DFT results

formula; system; theory; a_iso(¹⁷O) [MHz]; electron–nuclear dipolar coupling constant T for ¹⁷O (A∥ = A_iso + 2T) [MHz]; Voronoi spin population of the atom [electrons]; l = 0 projected spin population in the atom's PAW sphere [electrons]; net p-electron spin within the atom's projector augmented-wave sphere [electrons]
sapphire (aluminium oxide); Mn on the Al site, charge +1, spin 3/2, about C3 symmetry, nucleus: O with 3 Al at 1.88 to 2.02 Å and 1 Mn at 1.92 Å, 1.92 Å from the atom with the most spin, mean of 3 alike; HSE06; 0.29; 2.67; -0.013; -0.001; -0.022